Calculated properties

At the r2SCAN molecular dynamics level, a recoiling W atom in WS2 (2H polytype, bonded to 6 S, 150-atom cell at 0 K, at r2SCAN+rVV10's lattice, kicked along [-0.32 1 -0.68 -0.47], 16° from pointing at a bonded neighbour, on a line that passes 0.7 Å from the S atom 2.3 Å ahead, one trajectory after a recoil of 18.8 eV) shows a PKA displacement magnitude Δr(t = 10.43 fs) of 0.45 Å, a PKA displacement magnitude Δr(t = 13.2 fs) of 0.56 Å, a PKA displacement magnitude Δr(t = 19.3 fs) of 0.78 Å, a PKA displacement magnitude Δr(t = 28.46 fs) of 1.04 Å, a PKA displacement magnitude Δr(t = 42.08 fs) of 1.37 Å and a PKA displacement magnitude Δr(t = 62.05 fs) of 1.83 Å.
At the r2SCAN molecular dynamics level, the Al PKA in AlSb in F4̄3m (PKA bonded to 4 Sb, 144-atom supercell, T = 0 K, recoil about 3° off [111] and 3° from the direction to a bonded neighbor, impact parameter 0.1 Å with the Sb atom 2.7 Å ahead, single trajectory at a PKA energy of 13.1 eV) shows a PKA displacement magnitude Δr(t = 36.08 fs) of 0.28 Å, a PKA displacement magnitude Δr(t = 54.74 fs) of 1.24 Å, a PKA displacement magnitude Δr(t = 82.19 fs) of 2.64 Å, a PKA displacement magnitude Δr(t = 120.87 fs) of 3.79 Å, a PKA displacement magnitude Δr(t = 184.18 fs) of 4.65 Å and a PKA displacement magnitude Δr(t = 271.84 fs) of 5.33 Å.
According to r2SCAN molecular dynamics, the N PKA in BN (h-BN structure, bonded to 3 B, 192-atom cell, 0 K, r2SCAN+rVV10 lattice parameters, PKA direction [1 -0.55 -0.45 -0.43] in four-index notation, 45° off-bond, 0.6 Å impact parameter on the N atom 5.0 Å ahead, individual trajectory, recoil energy 24.8 eV) has a PKA displacement magnitude Δr(t = 2.43 fs) of 0.44 Å, a PKA displacement magnitude Δr(t = 3.67 fs) of 0.64 Å, a PKA displacement magnitude Δr(t = 5.65 fs) of 0.93 Å, a PKA displacement magnitude Δr(t = 7.88 fs) of 1.22 Å, a PKA displacement magnitude Δr(t = 12.05 fs) of 1.69 Å and a PKA displacement magnitude Δr(t = 17.11 fs) of 2.14 Å.
According to r2SCAN molecular dynamics, the Ga PKA in GaInAs₂ (CuAu-ordered zinc blende, PKA bonded to 4 As, 144-atom supercell, 0 K, recoil ≈3° off [111], 5° from the nearest bond direction, impact parameter 0.2 Å to the As atom 2.5 Å ahead, single trajectory at E_PKA = 13.1 eV) has a PKA displacement magnitude Δr(t = 654.39 fs) of 0.73 Å and a PKA displacement magnitude Δr(t = 976.89 fs) of 0.48 Å.
According to r2SCAN molecular dynamics, a recoiling Ga atom in GaSb in F-43m (bonded to 4 Sb, 144-atom cell at 0 K, kicked along [1 1 0.17], 28° from pointing at a bonded neighbour, on a line that passes 0.5 Å from the Ga atom 4.3 Å ahead, one trajectory after a recoil of 11.9 eV) has a PKA displacement magnitude Δr(t = 657.29 fs) of 5.49 Å.